Simulation summary

crystal & space group & theory & remark & effective mass of electrons [m₀] \\
\hline
Cs2KMoF6 & Fm-3m & WC & doubtful & 4.96 \\